DFT (r2SCAN) gives CaIrO3-type MgGeO$_3$ a maximum phonon frequency at Γ (simulation cell) of 753.8 cm⁻¹.

DFT (PBEsol) gives LiTaO3 (space group Pm-3m) a maximum phonon frequency at Γ (simulation cell) of 995.2 cm⁻¹.

PET-OMat-S (machine-learned potential) gives VNi (space group P4/nmm) a maximum phonon frequency at Γ (simulation cell) of 315.2 cm⁻¹.

PET-OMat-S (machine-learned potential) predicts that AlGa$_2$P$_2$Sb (space group Imm2) has a maximum phonon frequency at Γ (simulation cell) of 395.1 cm⁻¹.

SevenNet-l3i5 (machine-learned potential) predicts that LiNbO3-type ZnGeO$_3$ (space group R3c) has a maximum phonon frequency at Γ (simulation cell) of 667.6 cm⁻¹.

DFT (PBEsol) predicts that CaTaVO$_6$ (space group Cm) has a maximum phonon frequency at Γ (simulation cell) of 889.7 cm⁻¹.

GAM predicts that Cd$_4$SeS$_3$ (space group Amm2) has a maximum phonon frequency at Γ (simulation cell) of 271.9 cm⁻¹ and a mixing energy relative to CdS and CdSe in the P42/mnm structure of 7.436 meV/atom.

r2SCAN+D3(BJ) predicts that AsTe$_2$ (space group P2$_1$) has a maximum phonon frequency at Γ (simulation cell) of 218.2 cm⁻¹.

HISS+SOC predicts that La$_2$O$_2$BrI (space group P4mm) has a maximum phonon frequency at Γ (simulation cell) of 545.5 cm⁻¹.

rVV10 predicts that InTe (space group Cm) has a maximum phonon frequency at Γ (simulation cell) of 190.3 cm⁻¹.

DFT (r2SCAN) gives CuHg$_2$GaTe$_2$S$_2$ (space group P1) a maximum phonon frequency at Γ (simulation cell) of 320.3 cm⁻¹ and a mixing energy relative to CuHg$_2$GaTe$_4$ and CuHg$_2$GaS$_4$ in the I$\bar{4}$ structure of 23.04 meV/atom.

DFT (r2SCAN) gives MgHgSeTe (space group Cm) (at the lattice parameters of MnHgSeTe) a maximum phonon frequency at Γ (simulation cell) of 297.6 cm⁻¹.